crystal & system & theory & remark & result \\
\hline
4H-SiC (P63mc) at a substitutional In doping level of 3.8×10²⁰/cm³ (0.781% of Si lattice sites) & neutral impurity under periodic boundary conditions, hexagonal-layer site surrounded by 4 C, site-symmetry group 3m, cell held at the undoped r2SCAN lattice, without spin-orbit coupling & r²SCAN & not checked against measurements; another form is close in energy, and other methods may prefer it; its carriers are neither clearly free nor bound; the valence band edge is ill-defined & shift on doping of the lowest level into which the valence band edge splits (majority spin) -0.096 eV; spectral weight of the lowest level into which the valence band edge splits (majority spin) 40 %; shift on doping of the second-lowest level into which the valence band edge splits (majority spin) 0.104 eV; spectral weight of the second-lowest level into which the valence band edge splits (majority spin) 55 % \\
β-Si₃N₄(0001) with respective NH₂ and NH surface densities of 6.0 and 6.0 nm⁻² & reaction N-Zr(C5H5)(NH2)2* + NH3 → N-Zr(NH2)3* + CpH (co-reactant's ligand exchange; following N-H* + ZrCp(NMe2)3 → N-Zr(C5H5)(NMe2)2* + HNMe2 and then N-Zr(C5H5)(NMe2)2* + NH3 → N-Zr(C5H5)(NH2)(NMe2)* + HNMe2 and then N-Zr(C5H5)(NH2)(NMe2)* + NH3 → N-Zr(C5H5)(NH2)2* + HNMe2; the grafted Zr is bonded to one NH of the surface), simulation box cross-sectional area: 1.50 nm2 & transition-state theory on r2SCAN+rVV10 & this method missed its lab check on barriers; a higher saddle may lie on the way & log10 of the rate constant of crossing the barrier in s⁻¹ (from the adsorbed state, 300 °C) -2.4; log10 of the rate constant of crossing the barrier in s⁻¹ (from the adsorbed state, 400 °C) 0.1 \\
aqueous cleavage of the Si-O bond of the silicon oxynitride cluster model Si(NH₂)(OH)₂-OSiH₃ by OH⁻ with N(CH₃)₄⁺ & associative mechanism, not the lowest pathway located, 3 additional explicit waters, preformed etchant complex at 1 mol/L & r2SCAN-D4/SMD//B3LYP-D4 & this method missed its lab check & Gibbs energy barrier at 25 °C (largest rise from the reactants or any minimum reached first) 59.2 kJ/mol \\
bare monoclinic HfO₂(1̄11) & reaction SiH3(NiPr2) → SiH3* + NiPr2* (dissociative adsorption), simulation box cross-sectional area: 1.31 nm2 & rev-vdW-DF2//r2SCAN+rVV10 & not checked against measurements & adsorption energy before reaction (negative if bound) -1.14 eV; reaction energy (from the separated reactants to the product) -1.10 eV; reaction energy (from the separated reactants to the product, at the best site found) -1.33 eV \\
subsurface interstitial C under the Ni-terminated δ-Ni2Si(100) surface & axes b < a < c, 1.9 C atoms/nm², most stable site up to 2.15 Å deep & BEEF-vdW on rescaled rev-vdW-DF2 geometries & the same calculation in rev-vdW-DF2 missed its lab check on pure metals; the clean slab may be magnetic & absorption energy (C taken from gaseous CH4 minus 2 H2, negative if exothermic) 3.10 eV \\
the gas-phase dissociative ionization e⁻ + SbCl3(NMe3) → SbCl2(NMe3)⁺ + Cl + 2 e⁻ & - & r2SCAN-D4//ωB97X-D3(BJ) & not checked against measurements & thermochemical threshold energy at 0 K 9.55 eV \\
amorphous In-Ga-Zn oxide (In:Ga:Zn = 5:1:6) & In atom (bonded to 5 O; to 6 O without the defect; 3.14 Å from the defect) at interstitial H (charge -1; as H on metal; nearest metals Zn at 1.7 Å, Zn at 1.9 Å, In at 2.3 Å, Zn at 2.5 Å and Zn at 3.1 Å) & r²SCAN & such values missed their lab check, which had only other elements; a learned potential made the glass; usually not the lowest form at this charge; includes a lasting rearrangement of the glass & quadrupole coupling C_Q of ¹¹⁵In 193 MHz; field-gradient asymmetry η 0.73 \\
an extra F atom in amorphous Ta4N & mean over cells, most stable site half filled in equilibrium with ideal F2 gas & PBEsol on rescaled r2SCAN geometries & not checked against measurements; a most stable site has a host atom moved to another place, and a lower one may have been missed; a learned potential made the glass & log10 of the gas pressure in bar (25 °C) -91.8; log10 of the gas pressure in bar (100 °C) -71.7; log10 of the gas pressure in bar (400 °C) -36.1 \\